{"formula": "PtSi3P2", "sg": "#1", "case": "(10-1) facet", "xc": "r2SCAN", "remark": "may be polar", "surface formation energy [J/m²]": 1.43}
{"formula": "In2SbSe", "sg": "#123", "xc": "r2SCAN+rVV10, from the Fermi surface", "mean plasma frequency [eV]": 5.85}